Calculated properties

a-InGaZnO₄ (cooling rate 3 K/ps), O atom (bonded to 1 In, 1 Ga and 1 Zn; 2.79 Å from the defect) at an O vacancy holding one H (charge +1; as H on metal; the missing O was bonded to 2 Ga and 1 Zn; nearest metals Ga at 1.8 Å, Ga at 2.0 Å, Zn at 2.7 Å, Zn at 2.9 Å and Zn at 3.2 Å) by DFT-r2SCAN (remark: not checked against measurements; a learned potential made the glass; without the cell's charged background, about 0.2 eV higher per unit of positive charge; with the core hole its sign may differ) => initial-state O 1s core-level binding energy shift relative to the O average in the defect-free film -0.21 eV, O 1s BE shift (initial state only, same atom, defective minus pristine) 0.14 eV